At the HSE06-D3(BJ)//r2SCAN+rVV10 level, the reaction PH3(g) → PH2* + H* (dissociative adsorption) at two neighbouring atoms of a step's edge (bare Si and bare Si) on otherwise H-passivated Si(001)-2×1 surface with non-rebonded SB steps (cell cross-section 4.73 nm² parallel to the surface) (remark: not checked against measurements) shows an adsorption energy of the reactant before it reacts (negative values mean binding) of -1.14 eV and an E_rxn (product vs. separated reactants) of -2.58 eV.

According to r2SCAN+rVV10, the reaction WF6 → WF5* + F* (dissociative adsorption) on Mo(110), with half a layer of O in threefold hollows (2×1) (1.12 nm² cell) (remark: not checked against measurements) has an adsorption energy of the reactant before it reacts (negative values mean binding) of -0.87 eV and a reaction energy ΔE, separated reactants → product, at the most favorable site found of -1.58 eV.